Ca6Au3Zn (space group P21/m) / r2SCAN meta-GGA / minimum Au–Zn interatomic distance 2.82 Å / minimum Ca–Au interatomic distance 2.93 Å
La<sub>2</sub>SbTe (space group No. 166) / r²SCAN+rVV10 / minimum La–Sb interatomic distance 3.21 Å / minimum La–Te interatomic distance 3.29 Å
CoSI (space group No. 12) / r²SCAN+rVV10 / minimum Co–S interatomic distance 2.18 Å / minimum Co–I interatomic distance 2.63 Å
Mg3Au (space group P63cm) / r2SCAN meta-GGA / minimum Mg–Au interatomic distance 2.71 Å
Fr<sub>2</sub>HF (space group No. 141) / r²SCAN+rVV10 / minimum Fr–F interatomic distance 3.02 Å / minimum Fr–H interatomic distance 3.11 Å
Cs2NaCrAs2 (space group Ibam) / r²SCAN+rVV10 / minimum Cr–As interatomic distance 2.52 Å / minimum Na–As interatomic distance 2.97 Å / minimum Cs–As interatomic distance 3.61 Å
SnV4Te8 (space group F-43m) / r²SCAN+rVV10 / minimum V–Te interatomic distance 2.69 Å / minimum Sn–Te interatomic distance 2.77 Å
Ga<sub>4</sub>Pr<sub>9</sub> (space group No. 87) / r2SCAN meta-GGA / minimum Pr–Ga interatomic distance 3.04 Å